Crystal & Space group & Method & ρ(300 K) [μΩ cm] \\
\hline
TaTiMo₂ & Cmmm & DFT (PBEsol) & 16.8 \\
TiMo₂N & P4/nmm & DFT (PBEsol) & 27.2 \\
BaCa₄Mg & P4/mmm & DFT (PBEsol) & 45.6 \\
CuAl7 & Cmmm & DFT (PBEsol) & 5.7 \\